Computed values

* bare W(110), reaction Hf(MeCp)2Me(OMe) → C14H19HfO* + H* (by C-H scission; Hf(MeCp)2Me(OMe) = methoxo(methyl)bis(methylcyclopentadienyl)hafnium) at a full inhibitor layer of butanethiol (bound by BuSH → C4H9* + S* + ½ H2; 2.7 per nm²), 1.48 nm² cell: rev-vdW-DF2//r2SCAN+rVV10 (remark: not checked against measurements) ΔE‡ relative to the separated reactants 0.57 eV, activation energy from the adsorbed state 1.38 eV, change in transition-state energy due to the inhibitor (inhibited − uninhibited, most favorable site on each) 2.96 eV, reaction energy from the separated reactants to the adsorbed products -0.16 eV